DFT results

| Compound | Symmetry | Case | Method | Remark | Result |
|---|---|---|---|---|---|
| BaSbGaS4 | P21/m | Se_S (site 1 of 3), 1/16 substitution | HSE06 | - | theoretical largest energy gap near the Fermi level 2.748 eV; theoretical energy separation between the highest filled and lowest empty states 2.748 eV |
| Sr2Ti2Bi2OF2 | I4/mmm | (100) face, slab thickness = 4.1 Å | PBEsol | doubtful: the gap is so narrow that the bands may be crossed or inverted | theoretical band-gap energy 0.06 eV |
| MgPb3Sn2S6 | P3m1 | Se_S (site 6 of 6), 1/18 substitution | r²SCAN+rVV10 | doubtful: it includes the strain energy of another functional's geometry | substitution energy E_sub 0.39 eV |
| BaAuZnGa2 | I-4m2 | (100) surface, 4.6 Å film | PBEsol | - | DOS within ~0.2 eV of E_F 0.672 states/eV per atom |